First-principles data

| Formula | System | Theory | Remark | Indium-115 quadrupolar coupling C_Q [MHz] | EFG asymmetry parameter η |
|---|---|---|---|---|---|
| a-InZnO (In:Zn = 1:3) | In atom (bonded to 6 O; 2.58 Å from the defect) at interstitial H (charge +1; as a hydroxyl; nearest metals Zn at 2.3 Å, Zn at 2.5 Å, Zn at 2.5 Å, Zn at 2.5 Å and In at 2.6 Å) | DFT-r2SCAN | such values missed their lab check, which had only other elements; a learned potential made the glass | 159 | 0.53 |